Within LDA, GeSiTaTi (Pm) is found to have a calculated energy gap of 0.00 eV. Li₄N₄NbSc (P2/m) was studied in HSE06, where its calculated energy gap equals 1.86 eV.